We ran rev-vdW-DF2 on the sublimation 1/2 Cu2(C12H30N5Si2)2(s) → CuC12H30N5Si2(g) (C12H30N5Si2 has SMILES CN(C)C(=N[Si](C)(C)C)N=C([N-][Si](C)(C)C)N(C)C) (molecular solid, C2/c, 2 f.u. per primitive cell) (remark: this method missed its lab check on differences between like compounds; this functional's sublimation energies depend on the pseudopotentials) and found that its energy of sublimation in the static-lattice approximation is 222.9 kJ/mol and its heat of sublimation at 298 K (approximated as static energy − 2RT) is 218.0 kJ/mol.
When the sublimation Li2(hmds)2(C4H10O)2(s) → Li2(hmds)2(C4H10O)2(g) (C4H10O has SMILES CCOCC) (molecular crystal, space group P-4n2, 2 formula units per primitive cell) is calculated with r²SCAN-D4//rev-vdW-DF2 (remark: the same calculation in rev-vdW-DF2 missed its lab check on differences between like compounds), the energy of sublimation in the static-lattice approximation is 131.6 kJ/mol, the heat of sublimation at 298 K (approximated as static energy − 2RT) is 126.6 kJ/mol and the DFT-D4 dispersion term in the electronic sublimation energy is 93.2 kJ/mol.
When solid Zr(C11H19O4)2(NEt2)2 (C11H19O4 has SMILES CC(C)(C)OC(=O)C=C([O-])OC(C)(C)C) (hypothetical P-1 molecular crystal with the packing of its Hf counterpart, primitive cell with Z = 4, disorder represented by an ordered model) is calculated with PBE0-D4//rev-vdW-DF2 (remark: the same calculation in rev-vdW-DF2 missed its lab check on differences between like compounds), the energy of sublimation in the static-lattice approximation is 140.4 kJ/mol, the heat of sublimation at 298 K (approximated as static energy − 2RT) is 135.5 kJ/mol and the DFT-D4 dispersion term in the electronic sublimation energy is 159.7 kJ/mol.
We ran r²SCAN+rVV10//rev-vdW-DF2 on solid Zn(C9H12N2)(acac)2 (C9H12N2 has SMILES c1cc(N2CCCC2)ccn1) (molecular crystal, space group Fdd2, 2 formula units per primitive cell) (remark: the same calculation in rev-vdW-DF2 missed its lab check on differences between like compounds) and found that its energy of sublimation in the static-lattice approximation is 215.9 kJ/mol and its heat of sublimation at 298 K (approximated as static energy − 2RT) is 210.9 kJ/mol.